Computed values

hexagonal HfCuZn (#187), (11-20) surface, 12.8 Å slab; LDA; computed energy gap: 0.0 eV